Calculated properties

According to HSE06, Sr₂CaO₃ (space group P-3m1, trigonal) has a calculated band gap of 4.9 eV.
According to PBEsol, Mg₃BeTe₄ (space group P-43m, cubic) has a frequency of the lowest Γ-point optical mode (negative values denote imaginary frequencies) of 52.12 cm⁻¹.
At the SevenNet-l3i5 (machine-learned potential) level, Fe₂Co₃Sn (space group P-3m1, trigonal) (on the lattice of Fe2Co3Ge) shows a frequency of the lowest Γ-point optical mode (negative values denote imaginary frequencies) of 57.30 cm⁻¹.
At the r2SCAN level, NdSF (space group Cmme, orthorhombic) shows a magnetic moment of 0.0 μ_B/atom.
According to r2SCAN, NbRhPtPd (space group I-4m2, tetragonal) has a formation energy of -0.6 eV/atom.
At the r2SCAN level, VNi₅ (space group C2/m, monoclinic) (remark: without LO-TO splitting) shows a maximum zone-center phonon frequency (no LO-TO splitting) of 284 cm⁻¹.
According to MACE-MPA-0 (machine-learned potential), ZrNbAl₆ (space group Cmmm, orthorhombic) (remark: without LO-TO splitting) has a maximum zone-center phonon frequency (no LO-TO splitting) of 384 cm⁻¹.
At the WC level, Mg₂NaInSe₄ (space group Cm, monoclinic) shows a volume of 28 A^3/atom.